DFT results

Q: What does EAM (force field) give for hexagonal Mg2Ni [P6222] (+1.5% shear strain between [11-20] and [1-100])?
A: The strain-induced change in total energy is 0.235 meV atom⁻¹ and the τ is 0.262 GPa.

Q: What does HLE17 give for CaNiSn [P4/nmm] (-2% uniaxial strain along [001])?
A: The density of states within about 0.2 eV of the Fermi energy is 0.736 states/eV per atom.